[r²SCAN+rVV10] CuSe3I (R-3m): theoretical minimum vertical gap between the valence and conduction bands = 1.40 eV, theoretical SOC-corrected band gap = 1.24 eV [experiment: optical gap 2.0 eV (single crystal, 298 K, approximate value, spectral reflectance), band gap 1.95 eV]
[DFT-HSE06] SrCuPuO5 (C2/c): theoretical minimum vertical gap between the valence and conduction bands = 1.71 eV
[DFT-HSE06] MgCoO(PO4) (P-1): theoretical minimum vertical gap between the valence and conduction bands = 3.02 eV
[r²SCAN+U] MnTi3Sn2(PO4)6 (R3, No. 146): theoretical minimum vertical gap between the valence and conduction bands = 1.89 eV, theoretical SOC-corrected band gap = 1.88 eV
[DFT-HSE06] double perovskite Pb2MgTeO6 (R-3, No. 148): theoretical minimum vertical gap between the valence and conduction bands = 4.35 eV, theoretical SOC-corrected band gap = 3.96 eV, theoretical lowest direct energy gap with spin–orbit effects = 3.96 eV
[DFT-HSE06] C9H7NaO7 (P-1, No. 2): theoretical minimum vertical gap between the valence and conduction bands = 4.43 eV, theoretical SOC-corrected band gap = 4.29 eV
[DFT-HSE06] Tl2Zr3OF12 (R-3m): theoretical minimum vertical gap between the valence and conduction bands = 5.71 eV, theoretical SOC-corrected band gap = 5.63 eV, theoretical lowest direct energy gap with spin–orbit effects = 5.69 eV
[GW (G₀W₀@r²SCAN)] zinc diazide (C2, No. 5): theoretical minimum vertical gap between the valence and conduction bands = 6.70 eV, quasiparticle weight at the valence band maximum = 0.79, renormalisation factor Z at the conduction-band minimum = 0.80, theoretical SOC-corrected band gap = 6.70 eV, theoretical lowest direct energy gap with spin–orbit effects = 6.70 eV
[DFT-HSE06] NaMn2VF8 (Cmmm, No. 65): theoretical minimum vertical gap between the valence and conduction bands = 3.40 eV
[GW (G₀W₀@r²SCAN)] Cs3ZnH5 (I4/mcm, No. 140): theoretical minimum vertical gap between the valence and conduction bands = 5.04 eV, quasiparticle weight at the valence band maximum = 0.78, renormalisation factor Z at the conduction-band minimum = 0.84, theoretical SOC-corrected band gap = 5.04 eV, theoretical lowest direct energy gap with spin–orbit effects = 5.04 eV
[DFT-HSE06] Ca2BiMnO6 (P21/m): theoretical minimum vertical gap between the valence and conduction bands = 1.83 eV, theoretical SOC-corrected band gap = 1.61 eV
[DFT-HSE06] CdSb2Se4 (C2/m): theoretical minimum vertical gap between the valence and conduction bands = 1.31 eV, theoretical SOC-corrected band gap = 0.97 eV, theoretical lowest direct energy gap with spin–orbit effects = 1.27 eV
[DFT-HSE06] BiPdScSe3 (P21/m, No. 11): theoretical minimum vertical gap between the valence and conduction bands = 0.52 eV, theoretical SOC-corrected band gap = 0.39 eV, theoretical lowest direct energy gap with spin–orbit effects = 0.39 eV
[DFT-HSE06] LiPaCl5 (C2/c, No. 15): theoretical minimum vertical gap between the valence and conduction bands = 3.34 eV
[DFT-HSE06] AgBiF5 (C2/c): theoretical minimum vertical gap between the valence and conduction bands = 1.50 eV, theoretical SOC-corrected band gap = 1.36 eV
[r²SCAN+U+rVV10] Mo2Br8Cl (C2/m, No. 12): theoretical minimum vertical gap between the valence and conduction bands = 0.15 eV